| Formula | Space group | Theory | Density of states N(E) averaged over approximately EF ± 0.2 eV [states/eV per atom] |
|---|---|---|---|
| HfZr2C3 | #139 | DFT (PBEsol) | 0.146 |